DFT results

Within r²SCAN+rVV10, H2 adsorbed on AlN(0001), with NH2 on three in four of the top Al atoms and NH3 on the rest, carrying the product of N-H* + RuCp2 → N-Ru(C5H5)* + CpH (1.00 nm² cell) (remark: the polar slab has an unscreened field; the reference surface relaxed to a lower form) is found to have a minimum H(molecule)–N(surface) distance of 2.82 angstrom and a net Bader charge of the adsorbed molecule of 0.00 e.